Calculated properties

B on Si's site next to P on Si's site in α-quartz SiO2 [P3221] (charge +1, spin 1/2, about C1 symmetry, nucleus: O with 1 B at 1.47 Å and 1 Si at 1.67 Å, with the most spin) was studied in DD-PBE0 on HSE06 geometries, where its ¹⁷O hyperfine coupling (Axx + Ayy + Azz)/3 equals -57.9 MHz, its anisotropic part b of the ¹⁷O hyperfine interaction (A∥ = a_iso + 2b) equals -87.3 MHz, its ¹⁷O quadrupolar coupling constant CQ equals 9.50 MHz and its spin-up minus spin-down electron count in the atom's Voronoi cell equals 0.527 electrons.
A vacancy on the Hf sublattice paired with a vacancy on the O sublattice in o-HfO2 [Pca21, no. 29] (charge -1, spin 1/2, on the O site with 3 Hf at a mean 2.10 Å, about C1 symmetry, nucleus: O with 3 Hf at 2.06 to 2.21 Å and 1 O at 2.22 Å, 2.22 Å from the atom with the most spin) was studied in PBEsol on HSE06 geometries (remark: this charge is never the stable one; the electron may be partly the host's own), where its ¹⁷O hyperfine coupling (Axx + Ayy + Azz)/3 equals -36.9 MHz, its anisotropic part b of the ¹⁷O hyperfine interaction (A∥ = a_iso + 2b) equals -48.3 MHz, its ¹⁷O quadrupolar coupling constant CQ equals -4.22 MHz and its spin-up minus spin-down electron count in the atom's Voronoi cell equals 0.308 electrons.